DFT results

compound  case  theory  remark  lowest eigenvalue of the elastic dipole tensor in charge state 0 (positive for lattice expansion) [eV]  intermediate principal elastic dipole component, charge 0 (sign convention: positive = expansive) [eV]  largest principal value of the elastic dipole tensor in charge state 0 (positive for lattice expansion) [eV]
monoclinic Ga<sub>2</sub>O<sub>3</sub>  complex formed by an O vacancy defect and C at the O position, lowest-energy structure on the migration pathway  HSE06  a rival form or path lies close; not checked against measurements  10.0  10.5  13.7